Relaxed structures from a DFT study of interstitial H near the interface of h-BN on monolayer WSe2

They can include metastable forms and reference structures, such as a clean host or a free molecule. Learned potentials proposed many of the starting structures, and made any amorphous part.

A periodic cell (B84HN84Se32W16, charge +1), relaxed in r2SCAN+rVV10:
217
Lattice="13.1978 0 0 0 11.4296 0 0 0 16.7688" pbc="T T T"
Se 1.667 0.392 1.589
Se 4.971 0.392 1.589
Se 8.268 0.393 1.584
Se 11.568 0.393 1.584
Se 0.015 3.251 1.588
Se 3.317 3.252 1.635
Se 6.618 3.251 1.589
Se 9.915 3.25 1.585
Se 1.669 6.111 1.589
Se 4.97 6.112 1.588
Se 8.268 6.107 1.585
Se 11.568 6.107 1.585
Se 0.016 8.966 1.585
Se 3.317 8.969 1.588
Se 6.617 8.967 1.585
Se 9.916 8.965 1.583
W 9.918 5.154 3.249
W 8.268 8.013 3.249
W 11.565 8.013 3.249
W 9.918 10.87 3.248
W 1.653 2.29 3.261
W 4.983 2.29 3.262
W 8.268 2.298 3.251
W 11.565 2.298 3.25
W 0.021 5.156 3.253
W 3.32 5.175 3.261
W 6.619 5.156 3.254
W 1.666 8.015 3.252
W 4.97 8.015 3.252
W 0.019 10.87 3.251
W 3.319 10.873 3.255
W 6.62 10.87 3.251
Se 1.665 0.388 4.923
Se 4.973 0.388 4.924
Se 8.27 0.393 4.916
Se 11.566 0.392 4.915
Se 0.01 3.252 4.922
Se 3.316 3.252 4.915
Se 6.623 3.252 4.923
Se 9.916 3.251 4.916
Se 1.666 6.114 4.923
Se 4.973 6.114 4.923
Se 8.271 6.109 4.916
Se 11.565 6.109 4.915
Se 0.014 8.966 4.916
Se 3.317 8.966 4.917
Se 6.619 8.966 4.916
Se 9.916 8.965 4.914
N 9.57 5.594 8.344
B 10.041 6.955 8.344
N 9.098 8.043 8.347
B 9.57 9.404 8.346
N 10.984 9.677 8.348
N 8.627 10.492 8.347
B 11.455 11.037 8.348
N 6.271 11.309 8.348
N 12.869 11.309 8.346
B 2.499 0.424 8.359
B 9.098 0.424 8.351
N 3.912 0.696 8.366
N 10.511 0.696 8.355
B 0.142 1.24 8.35
B 6.742 1.24 8.35
N 1.556 1.513 8.362
N 8.155 1.513 8.354
B 4.384 2.057 8.374
B 10.983 2.056 8.365
N 5.798 2.328 8.359
N 12.397 2.328 8.354
B 2.028 2.873 8.373
B 8.627 2.873 8.365
N 3.442 3.145 8.398
N 10.041 3.145 8.384
B 6.27 3.689 8.356
B 12.869 3.689 8.354
N 1.086 3.962 8.361
N 7.684 3.962 8.355
B 3.913 4.505 8.369
B 10.512 4.505 8.359
N 5.327 4.777 8.358
N 11.926 4.777 8.351
B 1.556 5.322 8.357
B 8.155 5.322 8.35
N 2.971 5.594 8.354
B 5.798 6.139 8.357
B 12.397 6.139 8.353
N 0.613 6.411 8.361
N 7.212 6.411 8.358
B 3.442 6.955 8.352
N 4.856 7.228 8.358
N 11.455 7.228 8.351
B 1.084 7.772 8.367
B 7.684 7.771 8.363
N 2.499 8.043 8.354
B 5.328 8.588 8.366
B 11.927 8.588 8.362
N 0.143 8.86 8.384
N 6.742 8.86 8.384
B 2.971 9.404 8.353
N 4.385 9.677 8.355
B 0.614 10.22 8.361
B 7.213 10.22 8.359
N 2.028 10.492 8.354
B 4.856 11.037 8.354
N 2.496 0.428 11.632
N 9.095 0.428 11.614
B 3.91 0.698 11.629
B 10.51 0.7 11.611
N 0.14 1.244 11.625
N 6.739 1.245 11.625
B 1.552 1.515 11.63
B 8.154 1.517 11.615
N 10.981 2.061 11.616
B 5.798 2.333 11.63
B 12.394 2.333 11.618
N 8.624 2.877 11.618
B 3.439 3.149 11.637
B 10.039 3.15 11.612
N 6.267 3.694 11.633
N 12.866 3.694 11.626
B 1.081 3.967 11.63
B 7.683 3.966 11.618
N 10.51 4.51 11.616
B 5.327 4.783 11.63
B 11.923 4.783 11.616
N 1.554 5.326 11.633
N 8.153 5.326 11.618
B 2.967 5.6 11.63
B 9.567 5.599 11.612
N 5.796 6.143 11.624
N 12.395 6.143 11.619
B 0.61 6.416 11.618
B 7.211 6.416 11.614
N 3.439 6.959 11.624
N 10.038 6.959 11.615
B 4.853 7.232 11.616
B 11.451 7.232 11.612
N 1.082 7.775 11.618
N 7.681 7.776 11.614
B 2.495 8.048 11.614
B 9.096 8.048 11.611
N 5.324 8.592 11.615
N 11.923 8.592 11.615
B 0.139 8.864 11.612
B 6.739 8.864 11.611
N 2.967 9.408 11.617
N 9.567 9.409 11.613
B 4.382 9.68 11.614
B 10.98 9.681 11.611
N 0.611 10.225 11.618
N 7.21 10.225 11.615
B 2.024 10.495 11.617
B 8.624 10.497 11.611
N 4.853 11.041 11.624
N 11.452 11.041 11.615
B 6.268 11.313 11.617
B 12.865 11.313 11.615
N 4.382 2.061 11.652
N 2.025 2.877 11.652
N 3.91 4.51 11.652
N 6.743 8.861 14.847
B 2.495 0.419 14.882
B 9.099 0.421 14.88
N 3.914 0.695 14.876
N 10.51 0.696 14.877
B 0.125 1.236 14.871
B 6.753 1.231 14.874
N 1.55 1.515 14.877
N 8.156 1.512 14.873
B 4.423 2.013 14.917
B 10.975 2.055 14.863
N 5.8 2.326 14.884
N 12.392 2.329 14.87
B 1.966 2.864 14.912
B 8.627 2.872 14.867
N 10.037 3.146 14.85
B 6.278 3.692 14.888
B 12.85 3.69 14.869
N 1.079 3.964 14.879
N 7.681 3.963 14.883
B 10.506 4.506 14.873
B 3.933 4.566 14.917
N 5.328 4.783 14.881
N 11.921 4.779 14.877
B 1.549 5.332 14.884
B 8.156 5.326 14.883
N 2.971 5.601 14.884
N 9.567 5.595 14.892
B 12.393 6.141 14.881
B 5.806 6.154 14.865
N 0.614 6.412 14.877
N 7.213 6.414 14.87
B 3.445 6.973 14.867
B 10.04 6.956 14.892
N 4.857 7.232 14.863
N 11.455 7.228 14.886
B 1.084 7.776 14.864
B 7.687 7.775 14.867
N 2.499 8.049 14.869
N 9.098 8.043 14.889
B 5.333 8.593 14.856
B 11.926 8.589 14.875
N 0.143 8.861 14.853
B 2.973 9.408 14.872
B 9.571 9.403 14.89
N 4.387 9.678 14.866
N 10.984 9.676 14.889
B 0.611 10.221 14.87
B 7.218 10.217 14.869
N 2.028 10.498 14.88
N 8.628 10.492 14.886
B 4.865 11.028 14.867
B 11.45 11.035 14.883
N 6.273 11.308 14.876
N 12.867 11.309 14.88
N 3.44 3.147 15.155
H 3.429 3.155 16.221

A periodic cell (B84HN84Se32W16, charge +1), relaxed in r2SCAN+rVV10:
217
Lattice="13.1978 0 0 0 11.4296 0 0 0 16.7688" pbc="T T T"
Se 1.414 2.297 1.589
Se 4.716 2.296 1.589
Se 8.015 2.299 1.584
Se 11.313 2.298 1.584
Se 3.064 5.157 1.636
Se 6.364 5.155 1.589
Se 9.663 5.156 1.585
Se 12.959 5.155 1.589
Se 1.414 8.016 1.589
Se 4.716 8.017 1.589
Se 8.014 8.012 1.585
Se 11.314 8.012 1.586
Se 3.063 10.872 1.588
Se 6.365 10.872 1.585
Se 9.662 10.869 1.583
Se 12.961 10.872 1.585
W 9.664 1.344 3.248
W 9.665 7.06 3.249
W 8.014 9.918 3.249
W 11.312 9.918 3.249
W 3.065 1.348 3.255
W 6.366 1.346 3.251
W 12.963 1.346 3.251
W 1.4 4.195 3.262
W 4.729 4.194 3.262
W 8.015 4.203 3.251
W 11.312 4.203 3.251
W 3.066 7.08 3.261
W 6.364 7.06 3.253
W 12.965 7.06 3.254
W 1.413 9.919 3.252
W 4.716 9.92 3.252
Se 1.412 2.293 4.923
Se 4.718 2.293 4.923
Se 8.016 2.298 4.915
Se 11.312 2.297 4.916
Se 3.064 5.158 4.915
Se 6.369 5.156 4.923
Se 9.663 5.156 4.916
Se 12.954 5.156 4.923
Se 1.411 8.019 4.923
Se 4.719 8.019 4.923
Se 8.016 8.014 4.916
Se 11.311 8.014 4.915
Se 3.063 10.87 4.917
Se 6.367 10.872 4.916
Se 9.662 10.869 4.915
Se 12.959 10.872 4.916
N 8.227 0.963 8.347
B 11.055 1.508 8.349
N 12.47 1.78 8.349
B 8.698 2.324 8.349
B 6.342 3.141 8.35
N 9.17 7.495 8.347
B 9.641 8.856 8.344
N 8.698 9.944 8.344
B 9.17 11.305 8.346
N 3.985 0.148 8.358
N 10.584 0.148 8.352
B 0.214 0.691 8.363
B 6.813 0.691 8.361
N 1.628 0.963 8.355
B 4.457 1.508 8.355
N 5.871 1.78 8.351
B 2.099 2.324 8.358
N 3.513 2.597 8.361
N 10.111 2.597 8.351
B 12.94 3.141 8.35
N 1.157 3.414 8.362
N 7.755 3.414 8.354
B 3.984 3.957 8.371
B 10.583 3.957 8.362
N 5.398 4.229 8.355
N 11.997 4.229 8.351
B 1.628 4.774 8.375
B 8.227 4.774 8.366
N 3.042 5.046 8.398
N 9.641 5.046 8.385
B 5.871 5.59 8.356
B 12.469 5.59 8.354
N 0.686 5.863 8.364
N 7.285 5.863 8.358
B 3.514 6.406 8.371
B 10.112 6.406 8.361
N 4.928 6.678 8.359
N 11.527 6.678 8.352
B 1.157 7.223 8.358
B 7.756 7.223 8.351
N 2.571 7.495 8.357
B 5.399 8.04 8.355
B 11.997 8.039 8.352
N 0.213 8.312 8.357
N 6.812 8.312 8.353
B 3.042 8.856 8.351
N 4.456 9.129 8.357
N 11.055 9.129 8.351
B 0.685 9.672 8.364
B 7.284 9.672 8.36
N 2.099 9.944 8.351
B 4.928 10.489 8.367
B 11.527 10.489 8.364
N 6.342 10.761 8.384
N 12.941 10.761 8.385
B 2.571 11.305 8.353
B 3.982 0.151 11.613
B 10.581 0.152 11.611
N 0.212 0.696 11.618
N 6.811 0.696 11.614
B 1.625 0.967 11.617
B 8.225 0.968 11.611
N 4.454 1.512 11.624
N 11.053 1.513 11.615
B 5.869 1.784 11.616
B 12.466 1.784 11.615
N 2.097 2.329 11.632
N 8.696 2.329 11.614
B 3.511 2.599 11.629
B 10.11 2.601 11.611
N 6.339 3.146 11.624
N 12.939 3.145 11.626
B 1.153 3.416 11.63
B 7.755 3.418 11.614
N 10.582 3.962 11.617
B 5.399 4.234 11.63
B 11.995 4.234 11.618
N 8.225 4.778 11.618
B 3.04 5.05 11.637
B 9.639 5.051 11.613
N 5.868 5.595 11.633
N 12.467 5.595 11.626
B 0.681 5.868 11.631
B 7.284 5.867 11.617
N 10.111 6.411 11.616
B 4.927 6.684 11.629
B 11.523 6.684 11.616
N 1.155 7.227 11.634
N 7.754 7.227 11.617
B 2.568 7.501 11.63
B 9.168 7.5 11.612
N 5.397 8.043 11.624
N 11.996 8.044 11.619
B 0.21 8.317 11.618
B 6.812 8.316 11.614
N 3.04 8.86 11.624
N 9.639 8.86 11.614
B 4.454 9.133 11.616
B 11.052 9.133 11.613
N 0.683 9.676 11.618
N 7.282 9.677 11.614
B 2.096 9.949 11.614
B 8.696 9.949 11.611
N 4.925 10.493 11.615
N 11.524 10.493 11.615
B 6.34 10.765 11.61
B 12.937 10.765 11.613
N 2.568 11.309 11.617
N 9.167 11.31 11.613
N 3.983 3.962 11.652
N 1.626 4.778 11.653
N 3.511 6.411 11.652
N 9.638 5.046 14.85
N 6.344 10.762 14.846
N 3.988 0.149 14.863
N 10.586 0.148 14.886
B 0.212 0.692 14.868
B 6.82 0.688 14.867
N 1.63 0.969 14.88
N 8.229 0.963 14.886
B 4.467 1.499 14.865
B 11.052 1.507 14.883
N 5.874 1.779 14.871
N 12.468 1.78 14.877
B 2.096 2.32 14.884
B 8.701 2.322 14.881
N 3.516 2.596 14.878
N 10.111 2.596 14.881
B 6.354 3.132 14.872
B 12.924 3.137 14.872
N 1.152 3.415 14.879
N 7.757 3.413 14.873
B 4.024 3.914 14.918
B 10.576 3.956 14.867
N 5.402 4.227 14.885
N 11.993 4.23 14.874
B 1.567 4.765 14.914
B 8.228 4.773 14.865
B 5.879 5.593 14.886
B 12.452 5.591 14.871
N 0.681 5.864 14.878
N 7.282 5.863 14.879
B 10.107 6.407 14.871
B 3.534 6.466 14.913
N 4.929 6.684 14.88
N 11.523 6.68 14.878
B 1.151 7.232 14.884
B 7.757 7.226 14.881
N 2.573 7.502 14.88
N 9.168 7.495 14.888
B 11.994 8.041 14.883
B 5.407 8.055 14.865
N 0.215 8.312 14.881
N 6.814 8.315 14.873
B 3.046 8.874 14.866
B 9.641 8.857 14.892
N 4.458 9.133 14.862
N 11.056 9.129 14.887
B 0.685 9.677 14.867
B 7.288 9.676 14.869
N 8.7 9.944 14.893
N 2.1 9.95 14.872
B 4.934 10.493 14.854
B 11.527 10.49 14.874
N 12.942 10.762 14.853
B 2.574 11.309 14.872
B 9.172 11.304 14.89
N 3.042 5.048 15.154
H 3.042 5.058 16.221

A periodic cell (B84HN84Se32W16, charge +1), relaxed in r2SCAN+rVV10:
217
Lattice="13.1978 0 0 0 11.4296 0 0 0 16.7688" pbc="T T T"
Se 1.825 0.315 1.604
Se 5.128 0.313 1.602
Se 8.426 0.316 1.598
Se 11.725 0.314 1.598
Se 0.173 3.172 1.603
Se 6.777 3.171 1.602
Se 10.076 3.172 1.599
Se 1.826 6.032 1.603
Se 5.128 6.034 1.603
Se 8.425 6.028 1.599
Se 11.726 6.03 1.6
Se 0.176 8.888 1.599
Se 3.475 8.889 1.602
Se 6.777 8.888 1.599
Se 10.074 8.885 1.596
Se 3.477 3.174 1.651
W 1.812 2.213 3.276
W 5.142 2.211 3.275
W 8.427 2.22 3.264
W 11.724 2.219 3.265
W 0.178 5.077 3.268
W 3.477 5.097 3.276
W 6.776 5.077 3.267
W 10.076 5.077 3.263
W 1.825 7.936 3.266
W 5.129 7.937 3.266
W 8.427 7.934 3.263
W 11.725 7.936 3.263
W 0.177 10.792 3.265
W 3.477 10.794 3.268
W 6.778 10.792 3.264
W 10.076 10.791 3.262
Se 1.823 0.311 4.937
Se 5.13 0.309 4.937
Se 8.428 0.315 4.929
Se 11.723 0.313 4.929
Se 0.168 3.173 4.937
Se 3.477 3.173 4.93
Se 6.782 3.172 4.937
Se 10.076 3.172 4.93
Se 1.822 6.035 4.938
Se 5.131 6.037 4.937
Se 8.428 6.03 4.929
Se 11.723 6.032 4.929
Se 0.174 8.888 4.93
Se 3.475 8.887 4.931
Se 6.78 8.888 4.93
Se 10.074 8.886 4.929
B 2.45 0.449 8.37
B 9.049 0.449 8.361
N 3.864 0.722 8.373
N 10.463 0.722 8.363
B 0.094 1.266 8.364
B 6.693 1.266 8.363
N 1.508 1.539 8.372
N 8.107 1.539 8.364
B 4.335 2.082 8.384
B 10.934 2.082 8.375
N 5.749 2.354 8.369
N 12.348 2.354 8.365
B 1.979 2.899 8.387
B 8.579 2.899 8.378
N 3.393 3.171 8.413
N 9.992 3.171 8.398
B 6.222 3.715 8.37
B 12.82 3.715 8.368
N 1.037 3.988 8.377
N 7.636 3.988 8.371
B 3.865 4.531 8.388
B 10.464 4.53 8.378
N 5.279 4.803 8.375
N 11.878 4.803 8.368
B 1.508 5.348 8.372
B 8.107 5.348 8.365
N 2.923 5.62 8.375
N 9.522 5.619 8.364
B 5.75 6.164 8.368
B 12.348 6.164 8.365
N 0.565 6.436 8.369
N 7.163 6.436 8.365
B 3.393 6.981 8.365
B 9.992 6.98 8.357
N 4.807 7.253 8.367
N 11.406 7.253 8.361
B 1.036 7.797 8.377
B 7.635 7.797 8.373
N 2.45 8.069 8.365
N 9.049 8.069 8.357
B 5.279 8.614 8.379
B 11.878 8.614 8.375
N 0.094 8.885 8.399
N 6.693 8.885 8.398
B 2.922 9.43 8.367
B 9.521 9.429 8.36
N 4.337 9.703 8.371
N 10.935 9.702 8.364
B 0.565 10.245 8.38
B 7.165 10.245 8.377
N 1.979 10.518 8.371
N 8.578 10.517 8.364
B 4.808 11.063 8.369
B 11.406 11.063 8.363
N 6.222 11.334 8.368
N 12.821 11.334 8.367
N 2.449 0.454 11.645
N 9.048 0.454 11.627
B 3.863 0.724 11.642
B 10.462 0.726 11.625
N 0.093 1.27 11.639
N 6.691 1.27 11.637
B 1.505 1.541 11.643
B 8.107 1.542 11.627
N 10.934 2.087 11.63
B 5.751 2.359 11.643
B 12.347 2.359 11.632
N 8.577 2.903 11.631
B 9.991 3.176 11.626
N 6.22 3.719 11.646
N 12.819 3.72 11.64
B 1.033 3.993 11.644
B 7.636 3.992 11.63
N 10.462 4.536 11.63
B 5.279 4.809 11.643
B 11.875 4.809 11.629
N 1.506 5.352 11.647
N 8.105 5.352 11.631
B 2.919 5.626 11.643
B 9.52 5.625 11.625
N 5.748 6.168 11.637
N 12.347 6.169 11.632
B 0.562 6.442 11.632
B 7.164 6.441 11.627
N 3.392 6.985 11.638
N 9.991 6.985 11.628
B 4.806 7.258 11.63
B 11.404 7.258 11.626
N 1.035 7.801 11.632
N 7.634 7.801 11.627
B 2.448 8.074 11.628
B 9.048 8.074 11.624
N 5.277 8.617 11.628
N 11.876 8.618 11.629
B 0.091 8.89 11.626
B 6.692 8.89 11.623
N 2.92 9.434 11.631
N 9.519 9.434 11.627
B 4.334 9.705 11.627
B 10.933 9.706 11.624
N 0.564 10.251 11.631
N 7.162 10.251 11.628
B 1.977 10.521 11.63
B 8.577 10.523 11.624
N 4.806 11.067 11.637
N 11.405 11.067 11.628
B 6.221 11.339 11.629
B 12.818 11.338 11.628
N 4.334 2.087 11.665
N 1.978 2.903 11.666
B 3.392 3.175 11.65
N 3.863 4.535 11.665
B 2.448 0.444 14.897
B 9.052 0.446 14.895
N 3.868 0.721 14.891
N 10.463 0.721 14.896
B 0.078 1.262 14.886
B 6.706 1.256 14.884
N 1.503 1.54 14.896
N 8.109 1.538 14.888
B 4.376 2.038 14.928
B 10.928 2.081 14.881
N 5.753 2.352 14.896
N 12.345 2.354 14.887
B 1.919 2.89 14.93
B 8.58 2.898 14.88
N 9.989 3.171 14.863
B 6.231 3.718 14.898
B 12.803 3.715 14.883
N 1.032 3.989 14.892
N 7.633 3.988 14.892
B 10.459 4.531 14.882
B 3.885 4.591 14.926
N 5.281 4.809 14.891
N 11.874 4.804 14.888
B 1.502 5.357 14.897
B 8.109 5.351 14.894
N 2.925 5.627 14.891
N 9.52 5.62 14.899
B 5.759 6.179 14.88
B 12.345 6.166 14.898
N 0.567 6.437 14.897
N 7.166 6.439 14.888
B 3.398 6.999 14.88
B 9.993 6.981 14.905
N 4.81 7.258 14.88
N 11.408 7.254 14.904
B 1.036 7.802 14.882
B 7.64 7.801 14.883
N 2.452 8.075 14.885
N 9.051 8.069 14.906
B 5.286 8.618 14.869
B 11.878 8.614 14.889
N 0.096 8.887 14.866
N 6.696 8.886 14.859
B 2.925 9.434 14.884
B 9.524 9.429 14.903
N 4.34 9.704 14.876
N 10.937 9.702 14.901
B 0.564 10.246 14.879
B 7.171 10.243 14.877
N 1.981 10.523 14.89
N 8.581 10.517 14.896
B 4.818 11.053 14.876
B 11.404 11.061 14.896
N 6.226 11.334 14.88
N 12.82 11.334 14.888
N 3.393 3.173 15.168
H 3.4 3.174 16.234

A periodic cell (B84HN84Se32W16, charge -1), relaxed in r2SCAN+rVV10:
217
Lattice="13.1978 0 0 0 11.4296 0 0 0 16.7688" pbc="T T T"
H 1.407 5.051 0.451
Se 0.216 4.379 1.427
Se 1.748 1.457 1.586
Se 5.056 1.468 1.587
Se 8.361 1.468 1.609
Se 11.651 1.499 1.615
Se 3.416 4.325 1.571
Se 6.716 4.319 1.589
Se 10.041 4.298 1.616
Se 1.76 7.179 1.567
Se 5.065 7.183 1.581
Se 8.36 7.167 1.596
Se 11.642 7.177 1.584
Se 0.107 10.042 1.591
Se 3.405 10.039 1.583
Se 6.708 10.038 1.589
Se 10.009 10.043 1.59
W 3.408 0.513 3.248
W 1.732 3.398 3.212
W 0.117 6.187 3.209
W 3.407 6.228 3.233
W 5.054 9.086 3.249
W 0.091 0.515 3.261
W 6.701 0.511 3.258
W 10.006 0.504 3.271
W 5.065 3.37 3.26
W 8.354 3.374 3.272
W 11.648 3.36 3.342
W 6.703 6.222 3.254
W 10.005 6.207 3.262
W 1.76 9.085 3.255
W 8.358 9.082 3.253
W 11.659 9.083 3.251
Se 1.754 1.478 4.902
Se 5.046 1.462 4.92
Se 8.35 1.46 4.926
Se 0.122 4.33 4.927
Se 3.389 4.321 4.897
Se 6.698 4.325 4.93
Se 1.742 7.161 4.896
Se 5.047 7.18 4.911
Se 8.352 7.175 4.916
Se 11.667 7.169 4.904
Se 0.109 10.032 4.917
Se 3.403 10.04 4.915
Se 6.704 10.032 4.915
Se 10.006 10.02 4.923
Se 11.647 1.437 4.955
Se 9.987 4.325 4.956
N 3.891 0.388 8.35
B 2.477 0.116 8.359
B 9.076 0.116 8.373
N 10.49 0.387 8.363
B 0.121 0.932 8.377
B 6.72 0.932 8.381
N 1.534 1.203 8.388
N 8.133 1.204 8.402
B 4.363 1.748 8.354
B 10.962 1.748 8.365
N 5.778 2.021 8.376
N 12.376 2.021 8.379
B 2.006 2.564 8.365
B 8.605 2.564 8.378
N 3.42 2.836 8.354
N 10.019 2.836 8.368
B 6.249 3.381 8.364
B 12.848 3.381 8.363
N 1.064 3.653 8.363
N 7.663 3.653 8.37
B 3.891 4.198 8.353
B 10.49 4.198 8.363
N 5.305 4.47 8.358
N 11.904 4.47 8.36
B 1.535 5.014 8.352
B 8.134 5.014 8.362
N 2.948 5.287 8.362
N 9.547 5.287 8.377
B 5.776 5.83 8.364
B 12.375 5.83 8.363
N 0.592 6.102 8.351
N 7.191 6.102 8.356
B 3.42 6.647 8.37
B 10.019 6.647 8.381
N 4.834 6.918 8.388
N 11.433 6.918 8.391
B 1.064 7.463 8.35
B 7.663 7.463 8.36
N 2.478 7.736 8.365
N 9.077 7.736 8.378
B 5.306 8.278 8.366
B 11.905 8.278 8.366
N 0.121 8.551 8.353
N 6.72 8.551 8.359
B 2.949 9.096 8.354
B 9.548 9.096 8.365
N 4.364 9.367 8.358
N 10.963 9.368 8.366
B 0.591 9.912 8.352
B 7.191 9.912 8.36
N 2.006 10.184 8.353
N 8.604 10.184 8.365
B 4.834 10.729 8.353
B 11.433 10.729 8.359
N 6.248 11.002 8.369
N 12.847 11.002 8.368
N 2.473 0.121 11.622
N 9.071 0.12 11.637
B 3.886 0.393 11.625
B 10.485 0.393 11.633
N 0.116 0.937 11.623
N 6.714 0.937 11.634
B 1.53 1.209 11.62
B 8.129 1.209 11.636
N 4.358 1.753 11.624
N 10.957 1.753 11.63
B 5.772 2.025 11.63
B 12.371 2.026 11.624
N 2.001 2.57 11.616
N 8.6 2.57 11.635
B 3.415 2.842 11.619
B 10.014 2.842 11.631
N 6.243 3.386 11.629
N 12.842 3.386 11.618
B 1.058 3.659 11.614
B 7.657 3.658 11.632
N 3.886 4.202 11.616
N 10.485 4.203 11.626
B 5.3 4.475 11.624
B 11.9 4.475 11.62
N 1.53 5.019 11.608
N 8.128 5.019 11.631
B 2.943 5.291 11.613
B 9.543 5.291 11.629
N 5.772 5.835 11.625
N 12.371 5.835 11.616
B 0.587 6.107 11.613
B 7.186 6.107 11.63
N 3.415 6.652 11.614
N 10.014 6.652 11.628
B 4.829 6.924 11.622
B 11.428 6.924 11.622
N 1.058 7.468 11.612
N 7.657 7.468 11.632
B 2.472 7.74 11.615
B 9.071 7.74 11.632
N 5.301 8.285 11.626
N 11.899 8.285 11.623
B 0.116 8.557 11.619
B 6.715 8.557 11.632
N 2.944 9.101 11.619
N 9.543 9.101 11.633
B 4.358 9.373 11.625
B 10.957 9.373 11.629
N 0.587 9.917 11.621
N 7.186 9.917 11.635
B 2.001 10.19 11.621
B 8.6 10.189 11.636
N 4.829 10.734 11.628
N 11.428 10.734 11.63
B 6.243 11.006 11.633
B 12.842 11.006 11.625
N 1.057 3.657 14.845
N 2.944 5.292 14.836
B 12.369 5.837 14.85
N 0.584 6.11 14.835
B 3.414 6.651 14.85
N 11.426 6.925 14.845
B 2.47 0.121 14.889
B 9.069 0.121 14.908
N 3.884 0.393 14.905
N 10.483 0.393 14.913
B 0.114 0.938 14.872
B 6.713 0.938 14.893
N 1.528 1.209 14.853
N 8.127 1.209 14.882
B 4.356 1.755 14.898
B 10.956 1.754 14.902
N 5.771 2.027 14.888
N 12.37 2.026 14.87
B 1.999 2.57 14.862
B 8.599 2.57 14.9
N 3.413 2.842 14.881
N 10.013 2.842 14.903
B 6.242 3.387 14.898
B 12.841 3.386 14.863
N 7.657 3.658 14.903
B 3.884 4.204 14.872
B 10.484 4.203 14.894
N 5.299 4.475 14.887
N 11.897 4.476 14.866
B 1.529 5.02 14.868
B 8.128 5.019 14.91
N 9.541 5.293 14.893
B 5.77 5.836 14.888
N 7.184 6.108 14.911
B 10.013 6.653 14.879
N 4.828 6.924 14.855
B 1.057 7.468 14.86
B 7.656 7.469 14.91
N 2.472 7.741 14.857
N 9.071 7.742 14.893
B 5.299 8.284 14.89
B 11.898 8.284 14.876
N 0.114 8.557 14.878
N 6.713 8.557 14.91
B 2.942 9.101 14.887
B 9.542 9.102 14.906
N 4.357 9.373 14.896
N 10.956 9.373 14.898
B 0.585 9.918 14.893
B 7.184 9.918 14.914
N 1.999 10.19 14.894
N 8.598 10.19 14.913
B 4.827 10.734 14.908
B 11.427 10.734 14.907
N 6.241 11.007 14.902
N 12.84 11.007 14.889
